Computed values

| Formula | Space group | lab value | Functional | ΔH$_f$ [eV per atom] |
|---|---|---|---|---|
| trigonal silver zirconium chloride Ag$_2$ZrCl$_6$ | P$\bar{3}$1c | - | r²SCAN+rVV10 | -1.5 |
| RbIF4 | I4/mcm | - | r²SCAN+rVV10 | -2.1 |
| triclinic chromium fluoride Cr$_5$F$_{13}$ | P$\bar{1}$ | - | r²SCAN+U | -2.9 |
| V2FeB7 | R-3m | - | r²SCAN | -0.5 |
| cubic radium lanthanum rhenium oxide Ra$_2$LaReO$_6$ | Fm$\bar{3}$m | - | HSE | -2.6 |
| ilmenite NiTiO3 | R-3 | formation enthalpy = -1201 kJ/mol (298 K) | r²SCAN | -2.5 |
| NaGaTe2 (sodium gallium telluride) | I4/mcm | - | HSEsol | -0.7 |
| PtThO | I41/amd | - | r²SCAN | -2.5 |
| triclinic La$_3$CI$_5$ | P$\bar{1}$ | - | r²SCAN+rVV10 | -1.5 |
| Zr2V3Mn | R-3m | - | GGA-PBE | -0.1 |
| hexagonal Tb-Ti-Bi compound Tb$_3$TiBi$_5$ | P6$_3$/mcm | - | r²SCAN+rVV10 | -0.8 |
| tetragonal ArSi$_3$O$_6$ | I4$_1$/amd | - | r²SCAN | -2.7 |
| langasite-type Ba$_3$Zn$_3$(TeO$_6$)(PO$_4$)$_2$ | - | - | HSE | -2.3 |
| FeAsSe | P2/m | - | r²SCAN | -0.2 |
| As2Se2S | Cc | - | HSE06+D3 | -0.1 |
| cubic Os-Be compound OsBe$_5$ | F$\bar{4}$3m | - | r²SCAN | -0.2 |
| NH4SnI3 | R3m | - | r²SCAN | -0.5 |
| cubic Mn-Cu-Sn compound MnCu$_4$Sn | F$\bar{4}$3m | - | r²SCAN | 0.0 |
| tetragonal potassium manganese zinc arsenide KMnZnAs$_2$ | I$\bar{4}$m2 | - | r²SCAN | -0.5 |
| cubic samarium magnesium sulfide Sm$_2$MgS$_4$ | Fd$\bar{3}$m | - | GGA-PBE | -1.9 |
| YSeF | Pnma | - | r²SCAN | -3.2 |
| trigonal Co-Pd-Al compound CoPd$_3$Al$_6$ | P3m1 | - | r²SCAN | -0.7 |
| monoclinic PSF$_3$ | P2$_1$/c | - | r²SCAN+D3 | -2.1 |
| monoclinic barium gold selenide BaAu$_2$Se$_2$ | C2/m | - | r²SCAN | -1.0 |